Simulation summary

rev-vdW-DF2 predicts that AlH(CH3)2 adsorbed on Al-terminated γ-TiAl(110) precovered with 10.2 CH3 per nm² (1.37 nm² cell) (remark: the surface itself rearranges; an adsorbed state may be short-lived; it may split as it lands; the layer has a lower arrangement that the search missed; may include a further rebuilding of the surface) has a Al-C bond length within the adsorbate of 1.97 Å and a Al-H bond length within the adsorbate of 1.61 Å.